DFT results

crystal, symmetry, system, functional, remark, result, lab value
Ag₂CuInS₄, I4̄, "(100) face, thickness t = 5.6 Å", DFT-r2SCAN, -, ionization potential 5.6 eV, -
Ba2MgCu2, P4/mbm, "Mn substituting for Cu, 12.5% Mn", PBEsol+DMFT, -, long-time d-shell moment in the paramagnet (maximum over sites) 3.759 μB; instantaneous d-shell moment (maximum over sites) 3.807 μB, -
SrEuMg2Bi4, Cmcm, -, DFT-HSE06, -, formation enthalpy -0.7 eV per atom, -
Sr₂NiPt₃Si₄, P4̄m2, -, vdW-DF3-opt2, -, N(E) within ~0.4 eV of EF 0.522 states/eV per atom, -
Te₂As₂S, C2/m, -, DFT (LDA), -, calculated band gap 0.4 eV, -
CaAl₂Se₄, I422, "(100) face, thickness t = 7.4 Å", DFT-r2SCAN, -, surface energy σ 0.2 J m-2, -
Ba₃LaRuZnO₈, Amm2, -, DFT-HSE06, -, calculated band gap 2.6 eV, -
Ag₄CuAl₃, P2/m, "(110) face, thickness t = 9.8 Å", HSEsol, doubtful: it includes the strain energy of another functional's geometry, surface energy σ 1.0 J m-2, -
LaCuGa6, P4/mmm, -, DFT-PBEsol, -, mean atomic volume 18 Å³ per atom, -
Mg₂Cd₆TeSSe₆, P1, -, DFT-HSE06, -, mean atomic volume 29 Å³ per atom, -
La₁₄InAl, P4/mmm, -, DFT-r2SCAN, -, unit-cell edge length a 7.215 angstrom; c lattice constant 10.54 angstrom, -
NaCl-type CeO, -, "neutral oxygen vacancy, 32-atom host supercell, Ce-rich regime", r²SCAN+D3(BJ)+SOC, doubtful: it includes the strain energy of another functional's geometry, E_f 1.0 eV, -
CdHg₂S₃, I4̄m2, -, optB88-vdW, -, calculated band gap 0.0 eV, -
spinel LiCo₂O₄, -, "neutral oxygen vacancy, 28 atoms per supercell", DFT (LDA), -, N(E) within ~0.4 eV of EF 0.875 states/eV per atom; spin polarisation of the electronic states near the Fermi level -41.52 %; total spin magnetic moment of the cell 3.776 μB; largest on-site spin moment 0.543 μB, -
Y₄Ru₃Ni, -, "(100) film, ~7 Å slab cut parallel to {110} of the cubic parent structure, with Pd occupying the outermost Ni sites", DFT-PBEsol, -, workfunction 3.9 eV, -
CsYIn₂Cl₆, R3, "neutral indium vacancy (site 1 of 2), 30 atoms per supercell", DFT-r2SCAN, -, average nearest-neighbor outward relaxation at the defect site 0.175 angstrom; maximum host-atom displacement 3.623 angstrom, -
HfSnS₂Te₂, P2/m, "sheet, 1-layer slab", r²SCAN+D3(BJ), -, formation enthalpy -0.7 eV per atom, -
WGe₂, -, "(101) film, thickness of about 12 Å, with substitution of the outermost Ge by Si", DFT-r2SCAN, -, N(E) within ~0.2 eV of EF 0.400 states/eV per atom, -
HfZr₃Sn₂N₂, P3m1, "neutral zirconium antisite on the hafnium site, 32-atom supercell, elemental reference states", DFT-r2SCAN, -, E_f -0.3 eV, -
YbCuBi, P6₃mc, -, DFT-PBEsol, -, mean atomic volume 22 Å³ per atom, -
YSeO3F, P21/m, "(010) surface, 7.0 Å film", DFT-PBEsol, -, ionization potential 6.7 eV, -
Y₈C₃N, R3̄m, "hafnium-for-yttrium substitution (next to 2 C and 1 N), with 3.12% hafnium", r²SCAN+SOC, -, N(E) within ~0.4 eV of EF 0.698 states/eV per atom, -
CaLa₂Zn, Immm, "(001) face, thickness t = 12.3 Å", DFT (LDA), -, workfunction 2.7 eV, -
Cu₂HgSnSe₂Te₂, C2, -, HSE12s, -, N(E) within ~0.4 eV of EF 0.020 states/eV per atom, -
NbMo3, P4/mmm, "Ti substituting for Nb, 1 in 8", r²SCAN+SOC, doubtful: it includes the strain energy of another functional's geometry, ΔE_sub -0.2 eV, -
Mg6LaCu2, P4/mmm, "Au substituting for Mg (site 2 of 3), 1 in 24", DFT (LDA), doubtful: it includes the strain energy of another functional's geometry, ΔE_sub -1.3 eV, -
MgCd3Te4, I-42m, "neutral Te vacancy, 32-atom cell", TASK, -, calculated largest gap near EF 1.613 eV; calculated electronic gap between occupied and empty levels 1.613 eV, -
V₃PO₇, R3m, "(112̄0) face, thickness t = 4.0 Å", r²SCAN+D3(BJ)-ATM, -, ionization potential 4.2 eV, -
Sr2Au4Al3Ge, P-4m2, -, DFT-HSE06, -, N(E) within ~0.4 eV of EF 0.348 states/eV per atom, -
foordite SnNb₂O₆, -, "zirconium-for-niobium substitution, with 12.5% zirconium", DFT-PBEsol, -, calculated largest gap near EF 1.503 eV; calculated electronic gap between occupied and empty levels 0.000 eV, "undoped SnNb2O6 (C2/c): optical gap 2.3 eV (powder, diffuse reflectance)"
Cs3Li2Br5, Imm2, "neutral Br vacancy (3-fold site), 30-atom cell, from the pure elements", DFT-HSE06, doubtful: it includes the strain energy of another functional's geometry, E_f 4.3 eV, -
Sr₄Mg₃Ag, P4/mmm, "(110) face, thickness t = 5.7 Å", DFT-HSE06, doubtful, N(E) within ~0.2 eV of EF 0.824 states/eV per atom, -